Computed values

Calculations on an In-on-Fe substitution in a sheet of Fe₂Ga₂S₅ (substituted fraction x = 1/8) with HISS (remark: not the ground state) yield a total magnetic moment per cell of 27.22 Bohr magnetons and a largest on-site spin moment of 3.611 Bohr magnetons.
Calculations on Na substituting for Hf in HfSiO4 in I41/amd (16.7% Na) with TASK yield a calculated widest DOS gap near the Fermi level EF of 5.593 eV and a calculated HOMO-LUMO gap of 0.000 eV. When undoped HfSiO4 (amorphous) is measured, the band gap is 6.0 eV.
Calculations on the neutral Sn vacancy in ordered In₄.₅Ga₀.₅Sn in P4/mmm (cell size N_atoms = 24) with DFT-HSE06 yield an electronic density of states near the Fermi level (within about 0.4 eV) of 0.435 states/eV per atom.
Calculations on the (110) facet of Zr₄NbPd₃ in P4/mmm (film thickness 9.6 Å) with DFT-r2SCAN yield a mean nearest-neighbour (NN) spacing of 2.764 angstrom, a geometric slab thickness excluding atomic radii of 7.622 angstrom and a smallest interatomic separation of 2.721 angstrom.